Simulation summary

compound, space group, case, theory, remark, result
Sr2Ir3CuGe4, C222, "Si substitutional on Ge (site 1 of 3), 1-in-12 replacement", vdW-DF-cx, doubtful: it includes the strain energy of another functional's geometry, substitution energy -0.61 eV
(11-20) LaPtPdIn surface, R3m, 9.2-Å-thick slab, HSE12s+SOC, -, work function 3.84 eV
NaScTiSnO6, R3, -, HSE, -, calculated band gap 5.05 eV
Ti2Ag2Cu2AlGa, P-4m2, -, TM, "doubtful: the cells may differ in a second way, such as a distortion that only some of them made, so their differences needn't come from the stated change", density of states within about 0.4 eV of the Fermi level 0.548 states/eV per atom